Simulation summary

the reaction Mo(PF3)6* → Mo(PF3)5* + PF3* on Si-terminated tetragonal MoSi2(112) precovered with 3.6 I per nm² (supercell area of 1.65 nm²) was studied in optB88-vdW//rev-vdW-DF2 (remark: the same calculation in rev-vdW-DF2 missed its lab check on clean surfaces' barriers; the surface itself rearranges; only an estimate, as no saddle converged), where its activation energy from the adsorbed reactant equals 2.79 eV, its Ea,app (from the gas-phase reactant) equals 1.87 eV and its difference in gas-referenced transition-state energy between the covered and clean surfaces (covered − clean) equals 1.36 eV.
A Cl atom (in Cl5Si2; bonded to Si; Cl-Si 2.09 Å; one of 2 alike) of reacted Si2Cl6 (split into Cl5Si2 (on Cu) and Cl (on Cu)) on bare Cu(100) (coverage 0.99 per nm²) was studied in PBEsol ΔSCF on r2SCAN+rVV10 geometries (remark: not checked against measurements; other products may be lower), where its ΔBE(Cl 2p3/2) vs. Cl bonded to Si in Si2Cl6(g) (adsorbate-free surface work function Φ added) equals -2.74 eV.
Within ωB97M-V/SMD//B3LYP-D4, SiH(GeH3)(OH)-GeH3 + H2O + NH3 in water, first intermediate of Si-Ge bond hydrolysis (cluster model of SiGe) (3 further explicit waters, etchant at 1 mol/L, associative path; at this point: adduct) is found to have a Wiberg bond index of the Si–Ge bond to the leaving group of 0.68, a q_IAO(central Si) of 0.99 e and a q_IAO(leaving Ge) of -0.06 e.
Within a collision-limit estimate on PBE0-D3(BJ), the gas-phase reaction V(iPr)4 → V(iPr)3 + iPr (remark: not checked against measurements) is found to have a log10 k∞ (s⁻¹), upper bound, 200 °C of 0.5.
An O atom (bonded to 3 In and 1 Zn at 1.99 to 2.23 Å) in amorphous oxide of In and Zn in the atomic ratio 2:1 (defect-free quenched configuration #6) was studied in DFT (r2SCAN) (remark: such values missed their lab check; a learned potential made the glass), where its ¹⁷O quadrupole coupling C_Q (eQV_zz/h) equals 3.61 MHz and its quadrupole asymmetry parameter η equals 0.66.
Within DFT (r2SCAN), Ca on Ga's site next to F on O's site in beta-Ga2O3 (C2/m) (charge 0, on the O site with 3 Ga at 1.84 to 1.94 Å and the Ga site with 6 O at 1.94 to 2.07 Å) is found to have a q_Bader(O) for one atom 3.0 Å from the defect center of -1.30 e, a q_Bader(O) for one atom 3.1 Å from the defect center of -1.31 e, a q_Bader(O) for one atom 3.4 Å from the defect center of -1.32 e, a q_Bader(O) for one atom 3.6 Å from the defect center of -1.28 e and an average Bader charge of 3 O atoms 3.7 Å from the defect center of -1.30 e.
the aqueous cleavage of the Sn-O bond of Sn(CH3)(OH)2-OSn(OH)2CH3 (a cluster model of a tin-oxo resist) by acetic acid (3 additional explicit waters, etchant concentration 1 mol/L, via initial coordination of the entering group to the metal) was studied in ωB97M-V/SMD//B3LYP-D4 (remark: this method missed its lab check; includes the metal's uptake of water; the metal may hold too few waters; forms with a further bridge, which can be much lower, were left out), where its relative electronic energy of the pre-reactive complex (separated reactants set to zero) equals -91.3 kJ mol⁻¹.
Within PBEsol ΔSCF on r2SCAN+rVV10 geometries, a C atom (in C2H5S; bonded to 2 H, C and S) of reacted EtSH (split into C2H5S (on Hf) and H (on O)) on bare a-HfO2 (θ = 0.84 nm⁻²) (remark: its lab check passed, but had no case like this; one small patch, and a learned potential made the glass; other products may be lower) is found to have a binding energy Eb of the carbon 1s level with respect to the vacuum level of the surface without adsorbates (calibrated to one measured line) of 289.87 eV.
Within HSE06 on r2SCAN geometries, gallium on the silicon sublattice at the Si-core 90° Shockley partial dislocation in SiC (#216) (Burgers vector 1/6⟨112⟩, line along ⟨110⟩, glide plane (111), core structure: glide set, with the double-period reconstruction, one defect per 12.3 Å of line) (remark: not checked against measurements) is found to have a thermodynamically stable defect charge state at the core, midgap Fermi level of 1 e, a stable q (bulk site, EF − EV = Eg/2) of -1 e, a charge transition level ε(+1/-1) at the dislocation core, relative to the bulk VBM of 1.38 eV and a (0/-1) transition level above the bulk valence band maximum for the defect in bulk material of 0.25 eV.
Si–N bond cleavage in Si(CH2SiH3)(OH)2-NHSiH3 (a cluster model of SiCN) by aqueous F⁻ in the presence of NH4⁺ (3 extra explicit H2O, [preassociated etchant] = 1 M, associative mechanism) was studied in ωB97M-V/SMD//B3LYP-D4 (remark: this method missed its lab check; ωB97M-V's Si-N barriers are far below those from measured etch rates), where its gas-phase electronic term ΔE‡_gas of the Gibbs energy of activation at 25 °C equals -65.3 kJ mol⁻¹, its contribution of implicit solvation to the free energy of activation at 25 °C equals 54.6 kJ mol⁻¹, its ZPE correction to the activation free energy at 25 °C equals 4.0 kJ mol⁻¹, its thermal enthalpy contribution to the Gibbs free energy of activation at 25 °C equals -1.9 kJ mol⁻¹ and its entropic component of the activation free energy (−TΔS, 25 °C) equals 60.0 kJ mol⁻¹.
MgF2 (#136) (rutile-type structure, uniaxial tension along [100], other stresses relaxed) was studied in DFT (r2SCAN), where its strain energy at 15% tensile strain equals 60.1 meV atom⁻¹, its strain energy at 17.5% tensile strain equals 80.5 meV atom⁻¹, its strain energy at 20% tensile strain equals 102.8 meV atom⁻¹, its strain energy at 22.5% tensile strain equals 126.4 meV atom⁻¹, its strain energy at 25% tensile strain equals 150.7 meV atom⁻¹ and its strain energy at 27.5% tensile strain equals 175.1 meV atom⁻¹.
Within transition-state theory on RPBE//r2SCAN+rVV10, the etch step CH3Cl(g) → CH3 (on 1 Ti) + Cl (on 1 Ti) (CH3Cl breaking its C-Cl bond) on clean TiN(100) surface (1.16 nm² supercell) (remark: not checked against measurements; its electronic state is in doubt) is found to have a lg(r/s⁻¹) per free surface site at 25 °C, starting from the gas at a pressure of 1 Torr of -6.8, a lg(r/s⁻¹) per free surface site at 250 °C, starting from the gas at a pressure of 1 Torr of -2.6 and a lg(r/s⁻¹) per free surface site at 600 °C, starting from the gas at a pressure of 1 Torr of -0.1.
An ordered monolayer of the thiol C6H6S (R-SH → RS* + ½ H2, R = phenyl) on bare Al(111) (4.15 molecules per nm², 2 per cell) was studied in optB88-vdW on rev-vdW-DF2 geometries (remark: not checked against measurements; a thicker slab binds a little more weakly), where its ΔE_rxn per molecule (vs uncoated surface + gas, negative if favourable) equals -1.55 eV.
Within r2SCAN on r2SCAN+rVV10 geometries, a surface O atom (bonded to 3 Al, and to Hf of the adsorbate; 1.2 Å below the adsorbate-free surface's top heavy atom) beside intact adsorbed HfCl4 on hydroxylated α-Al2O3(1-102), with 4.1 terminal OH and 4.1 bridging OH per nm² (coverage 0.82 per nm²) (remark: a bond of the surface opens) is found to have a Bader effective charge of oxygen in the ground state of -1.58 e and a net Bader charge of the core-ionized oxygen atom, core-hole charge included of -0.93 e.
the reaction N2H4* → NH2NH* + H* on Ru(10-15) precovered with 2.4 Me-amd per nm² (1.69 nm² cell, Me-amd: N,N'-dimethylacetamidinate) was studied in r2SCAN+rVV10//rev-vdW-DF2 (remark: the same calculation in rev-vdW-DF2 missed its lab check on clean surfaces' barriers; the barrier may be too high, as the path starts above the reactants' lowest state; any barrier to entering the layer is left out), where its Ea,app (from the gas-phase reactant) equals -0.75 eV.
Within transition-state theory with Eckart tunneling on PBE0-D3(BJ)//ωB97X-D3(BJ), the gas-phase reaction Si(OCH3)3(CH2CH2CH3) + Si(OH)(OSiH3)3 → Si(OH)(OCH3)2(CH2CH2CH3) + Si(OCH3)(OSiH3)3 (second reactant: a molecular model of a lone silanol; surface modeled: silica) (remark: not checked against measurements; one step's saddle wasn't found in DFT) is found to have a log10(k∞/cm³ molecule⁻¹ s⁻¹) at 100 °C of -28.7, a log10(k∞/cm³ molecule⁻¹ s⁻¹) at 200 °C of -26.6, a log10(k∞/cm³ molecule⁻¹ s⁻¹) at 300 °C of -25.3 and a log10(k∞/cm³ molecule⁻¹ s⁻¹) at 400 °C of -24.2.